DFT results

cubic Ge [Fd$\bar{3}$m, cubic], Pd replacing Ge at the 90° Lomer dislocation, Burgers vector 1/2⟨110⟩, line along ⟨110⟩, glide plane (001), core structure: 5/7 ring, one defect per 16.1 Å of line / r2SCAN (remark: the crystal between the cell's cores is strongly sheared) / distance from Pd to its nearest atom (in the bulk, charge 0) 2.40 Å / Löwdin charge of Pd (in the bulk, charge 0) 0.40 e / relaxation volume (in the bulk, charge 0) -1.5 Å³